Computed values

ReSTe (P63mc), isolated sheet, 4 layers by PBE => density of states within about 0.2 eV of the Fermi energy 0.801 states/eV per atom
ordered Sn0.25Si0.25Ge0.5 (P-4m2) by GFN1-xTB (tight binding) => shear modulus (VRH average) 26.95 GPa, VRH Young's modulus 71.93 GPa, energy relative to the composition-weighted average of SiGe and SnGe in their F-43m forms -32.04 meV per atom, Poisson's ratio (Voigt–Reuss–Hill average) 0.335, polycrystalline longitudinal sound velocity 4.750 km s⁻¹, polycrystalline transverse sound velocity 2.369 km s⁻¹
Sc3GaB5Al3N12 (P31m) by PBEsol => harmonic average of the effective mass of holes over crystal directions 0.952 m0, largest normal-mode wavenumber at the simulation cell's Brillouin-zone center 1095 1/cm
HfS3TeZr, neutral Te on the S site (Te_{S}) (site 2 of 3) in a sheet, 36-atom cell by r²SCAN => thickness t measured between outermost atomic centres 3.343 Å, average outward movement of the atoms coordinating the defect site 0.035 Å, maximum atomic displacement in the host lattice 0.077 Å
Rh3Pt (Pm-3m) by AM05 => calculated bandgap 0.00 eV
ordered Ga0.6Al0.4Sb(11-20) surface (R3m), 8.8 Å film by PBE => calculated minimum direct band gap 0.986 eV [expt.: Ga0.6Al0.4Sb (alloy, F-43m): band gap = 1.16 eV (300 K, cast ingot, p-type 8.6e17 to 2.8e18 cm-3, optical)]
Ti(001) surface (Fm-3m), 8.2 Å film by r²SCAN => work function φ 4.00 eV [expt.: Ti (P63/mmc): work function = 4.3 eV (typical literature value)]
Ga5AlPAs5 (Pm), neutral As vacancy (site 5 of 5), 24-atom cell by PBEsol (remark: doubtful) => net spin magnetic moment per cell 0.225 μ_B, maximum site-projected spin moment 0.052 μ_B